First-principles data

formula; symmetry; system; theory; remark; net μ_spin per cell [μ_B]; maximum local spin moment [μ_B]
ordered Sc0.5In0.5N; P4/nmm; neutral Sc vacancy defect, 32 atoms/cell; HSE06; doubtful; 3; 0.377